DFT results

According to ωB97M-V//ωB97X-D3(BJ), gaseous InH2(NEtMe) (name: (ethylmethylamido)dihydridoindium) has a N 2p AO contribution to the ionized MO (vertical ionization) of 71 %, a H 1s AO contribution to the ionized MO (vertical ionization) of 18 %, an In 5p AO contribution to the ionized MO (vertical ionization) of 7 % and a r_rms of the orbital vacated on vertical ionisation of 1.5 Å.
According to LAK on r2SCAN geometries, an O atom (bonded to 2 In and 1 Ga; to 2 In and 2 Ga without the defect; 3.36 Å from the defect) at interstitial H (charge -1; as a hydroxyl; nearest metals Ga at 2.4 Å, Ga at 2.5 Å, Ga at 2.5 Å, Ga at 2.8 Å and In at 2.9 Å) in amorphous indium-gallium oxide (1:1 In:Ga) (remark: such values missed their lab check; a learned potential made the glass; it may ionize in a larger cell; metals trap two of the electrons, and in HSE06 such forms are almost never as stable as charge +1; includes a lasting rearrangement of the glass) has a ¹⁷O QCC (C_Q) of 3.61 MHz.
According to r2SCAN+rVV10, one Rh atom on free-standing graphene with a divacancy whose 4 rim atoms are replaced by N and O in turn (at its deepest site) has a magnitude of z relative to the sheet midplane of 0.01 Å, a QB(Rh) of 0.70 e, a Hirshfeld atomic spin moment, Rh of 0.00 μB, a total spin moment M_tot of 0 μB, a minimum Rh–N distance of 1.93 Å and a minimum Rh–O distance of 1.97 Å.
At the rev-vdW-DF2 level, an adlayer of tmeda on Co/Si-terminated CoSi(100) (1.56 nm² cell, tmeda: tetramethylethylenediamine) shows a work function at a coverage of 0.6 per nm² of 3.61 eV, an adsorbate Bader charge, averaged over the adlayer, at 0.6 adsorbates/nm² of 0.13 e, a work function at a coverage of 1.3 per nm² of 2.79 eV, an adsorbate Bader charge, averaged over the adlayer, at 1.3 adsorbates/nm² of 0.03 e, a work function at a coverage of 2.6 per nm² of 2.88 eV and an adsorbate Bader charge, averaged over the adlayer, at 2.6 adsorbates/nm² of 0.01 e.
At the DFT (r2SCAN) level, Zn_Ta substitutional defect in amorphous Ta₂N (averaged over sites) (remark: not checked against measurements; a learned potential made the glass; some hops end in hardly any well; only 1 site gave a value; sites were chosen for an easy hop of the host's atom) shows a migration energy for exchange with a neighbouring Ta vacancy of 0.46 eV and a vacancy-assisted diffusion activation energy measured from the Ta self-diffusion value (difference of migration barriers, less the binding to the vacancy) of -0.58 eV.
According to DFT (r2SCAN), an O atom (bonded to 4 In at 2.16 to 2.28 Å) in a-InGaZnO₄ (low density, 5.24 g/cc) (defect-free, melt-quenched sample 8) (remark: such values missed their lab check; a learned potential made the glass) has a ¹⁷O QCC (C_Q) of 1.68 MHz and an electric-field-gradient (EFG) asymmetry η of 0.58.
At the one-shot HSE06 on r2SCAN+rVV10 orbitals and geometries level, a polar o-phase (Pca21) HfO₂ (001) film with 6 layers of metal ions and vacuum on both sides (spontaneous polarization along c, positive termination takes up 1 OH⁻ and negative termination 1 H⁺, both per 26 Å²) (remark: not checked against measurements; sensitive to the arrangement of H; the k-mesh can miss a band edge) shows an ionisation energy of the positively polarised face of 7.28 eV, an E_vac − E_VBM at the negative polar surface of 7.18 eV, an electron affinity (positive polarization face) of 2.14 eV, a χ (P⁻ surface) of 2.04 eV and a calculated energy band gap (counting any surface states) of 5.14 eV.
According to PBEsol on r2SCAN+rVV10 geometries, a polar o-phase (Pca21) Hf₀.₅Zr₀.₅O₂ (101) film with 8 layers of metal ions and vacuum on both sides (c-axis polarization, plane-by-plane Hf/Zr alternation, top and bottom each with 3 NH in place of O per 37 Å² cell) (remark: not checked against measurements) has an E_rel of the parent crystal (reference: bulk monoclinic P21/c) of 55.2 meV per cation.
According to scalar-relativistic CCSD(T), an isolated Al⁰–Ca⁰ atom pair (lowest electronic state found, relative to the separated-atom limit) (remark: not checked against measurements) has a pair interaction energy at an interatomic distance of 1.8 Å of 5.717 eV, a pair interaction energy at an interatomic distance of 2 Å of 3.171 eV, a pair interaction energy at an interatomic distance of 2.2 Å of 1.637 eV, a pair interaction energy at an interatomic distance of 2.4 Å of 0.762 eV and a pair interaction energy at an interatomic distance of 2.6 Å of 0.214 eV.
At the r2SCAN+rVV10 level, a Mo atom (in ClMoO2; bonded to 2 O and Cl, and to N of the surface) of the adsorbed product of the step N-H* + MoO2Cl2 → N-MoO2Cl* + HCl on TiN(111), with a full layer of NH in the places of the next N (coverage 1.08 per nm²) (remark: an idealized termination; the product may have lower forms) shows a Mo-O bond distance of 1.71 Å, a Mo-Cl bond distance of 2.31 Å, a Mo–N bond length to the surface of 1.86 Å and a perpendicular height above the outermost heavy atom of the adsorbate-free substrate of 2.0 Å.
At the HISS level, As on Si's site next to a vacancy of Si in diamond cubic Si in Fd-3m (net spin 0 μB at charge +1 and 1 μB at charge 0) (remark: such values missed their lab check) shows an Eem for electron capture at q = +1 (vertical, if radiative) of 0.93 eV, a vertical photoionization energy for electron emission from charge state 0 of 1.28 eV, a vertical emission energy for radiative hole capture at charge state 0 of 0.13 eV and a Franck-Condon photoionization energy for hole release from charge +1 of 0.49 eV.
At the transition-state theory on rev-vdW-DF2//r2SCAN+rVV10 level, the reaction O-H* + BCl3 → O-BCl2* + HCl on a-Al₂O₃ slab with 7.2 surface OH per nm² (1.11 nm² supercell, gas pressure 10 Pa) (remark: this method missed its lab check on sticking probabilities; a lower path may exist; includes a surface proton's move; one patch of a glass that a learned potential made; other bonds change too; the saddle may be that of another motion; the slab has a lower form; with estimated vibrations) shows an Arrhenius activation energy of the reaction from the adsorbed state at 250 °C of 0.69 eV and a log k (base 10, k in s⁻¹) for the surface reaction from the adsorbed state at 250 °C of 6.8.
At the ωB97M-V/SMD//B3LYP-D4 level, aqueous-phase rupture of the Ge–Si linkage in GeH₂(SiH₃)-SiH₃, a cluster mimicking SiGe, by HF₂⁻ in the presence of NH₄⁺ (direct reaction with 1 M pre-associated etchant without forming an adduct, 3 extra explicit solvent waters) (remark: this method missed its lab check; ωB97M-V's barriers for Ge and SiGe are far above those from measured etch rates) shows a Gibbs free energy barrier at 25 °C (largest rise from the reactants or any preceding minimum) of 165.0 kJ/mol and a log10 of the per-bond transition state theory rate in s⁻¹ at 25 °C with 1 M preformed etchant complex of -16.1.
According to scalar-relativistic CCSD(T), an isolated Ba⁰–Bi⁰ atom pair (lowest-energy spin-unrestricted solution found) (remark: unlike r2SCAN's) has a number of unpaired electrons (nα − nβ) at r = 0.7 Å of 3 and a number of unpaired electrons (nα − nβ) at r = 0.8 Å of 3.
According to ωB97M-V/SMD//B3LYP-D4, the first transition state (TS1) along the pathway by which HCl breaks the In–Sb bond of In(OH)₂(H₂O)-SbH₂ (a cluster representing InSb) in water (3 further explicit waters, etchant at 1 mol/L, its parts already together, a path on which the metal first binds the new group; at this point: In-Cl forms) has a WBI(In–Sb_leaving) of 1.02, a central In atomic charge (IAO) of 1.14 e, an IAO charge on the leaving Sb of 0.17 e and a Wiberg bond order (WBO) of the forming indium–chlorine bond of 0.27.
According to r2SCAN+rVV10, a single W adatom on α-cristobalite SiO2(101) with 4.9 Si-CH3 per nm² (unreacted with the surface) (remark: this method missed its lab check; rests on an intact structure that is metastable against reacting with the surface) has an adsorption energy relative to the isolated gas-phase atom (positive = exothermic) of 0.33 eV.
At the ωB97X-D3(BJ) level, the reactant complex of the gas-phase abstraction Pt(CH3)2(cod) + Cl → Pt(CH2)(CH3)(cod) + HCl (doublet; cod: 1,5-cyclooctadiene) shows an entropy change from the isolated reactants at 298 K and 1 bar of -118.3 J/(mol K), a d(Pt–Cl) of the additional bond between the reactants of 2.46 Å, a Mayer bond order for the additional inter-reactant Pt-Cl bond of 0.77, a net Hirshfeld charge on the first reactant moiety of 0.32 e and an excess of spin-up over spin-down electrons on the first reactant's atoms of 0.72.
At the LAK on r2SCAN geometries level, an O atom (bonded to 2 In and 2 Zn at 1.98 to 2.17 Å) (the higher in coupling of 2 such) in a-InGaZnO (In:Ga:Zn = 5:1:3) (defect-free, melt-quenched sample 1) (remark: such values missed their lab check; a learned potential made the glass) shows a ¹⁷O QCC (C_Q) of 2.00 MHz.
At the DFT (r2SCAN) level, an Au-for-Si substitution in Ti₅Si₃ (pentatitanium trisilicide) in P6₃/mcm shows an Au magnetic moment of 0.0 μB, a V_rel of 5.9 Å^3, a minimum Au-Ti distance of 2.64 Å and a minimum Au-Si distance of 2.99 Å.
According to scalar-relativistic ωB97M-V, an isolated Kr⁰–Te⁰ atom pair (lowest electronic state found, relative to the separated-atom limit) (remark: not checked against measurements) has a pair interaction energy at an interatomic distance of 3.5 Å of 0.017 eV and a pair interaction energy at an interatomic distance of 3.75 Å of -0.015 eV.
According to PBE0-D3(BJ)/SMD//B3LYP-D4, HF-induced splitting of GeF₃-OGe(OH)₃ (GeO₂ model cluster) at its Ge–O bond under aqueous conditions (explicit solvation by 3 further H2O, 1 mol dm⁻³ etchant, by an associative mechanism) (remark: this method missed its lab check) has a Gibbs free energy barrier at 25 °C (largest rise from the reactants or any preceding minimum) of 25.7 kJ/mol and a log10 of the Eyring rate constant per bond (s⁻¹) at 25 °C and 1 M etchant of 8.3.
According to DFT (r2SCAN), interstitial fluorine in amorphous indium gallium zinc oxide (In:Ga:Zn = 2:1:3) (q = -1, Ga–F–Ga bridging fluoride, bond lengths 1.89 and 2.12 Å) (remark: a learned potential made the glass) has a highest harmonic vibrational frequency of the defect atoms (host fixed) of 466 cm⁻¹ and a Bader charge on that F atom of -0.81 e.
At the ωB97M-V/SMD//B3LYP-D4 level, the aqueous cleavage of the Ge-Sn bond of GeH3-SnH3 (a cluster model of GeSn) by OH⁻ (3 further explicit waters, etchant at 1 mol/L, direct path with no adduct) (remark: this method missed its lab check) shows a gas-phase electronic contribution to the activation free energy at 25 °C of -15.3 kJ/mol, a continuum solvation component of the Gibbs free energy barrier at 25 °C of 76.9 kJ/mol, a contribution of the zero-point energy change to the free energy of activation at 25 °C of -3.7 kJ/mol, a thermal enthalpy term ΔH‡_therm of the Gibbs energy of activation at 25 °C of -0.7 kJ/mol and a contribution of the entropy of activation to ΔG‡ at 25 °C (−TΔS‡) of 49.1 kJ/mol.
At the ωB97M-V//ωB97X-D3(BJ) level, gaseous Ir(HCOO)F5 shows a ground-state spin multiplicity of 4.